Simulation summary

## ordered Ge<sub>0.7</sub>Si<sub>0.3</sub> (R3m, No. 160), +1% biaxial strain in the (11-20) plane, other dimensions held
Tersoff (force field) results
strain energy E<sub>s</sub>: 2.728 meV atom⁻¹
average in-plane normal stress (+ tensile, − compressive): 1.958 GPa